DFT results

regular carbon-carbon bond close to the polar-face 4H-SiC/SiO2 interface in model 4, 1.1 Å into the 4H-SiC from interface 1, the Si face, (0001), of 4H-SiC against SiO2, at a site bonded to 1 C + 3 Si; TASK (remark: one site in one model; shallow levels aren't counted); stable charge state across the 4H-SiC band gap: 0.00 e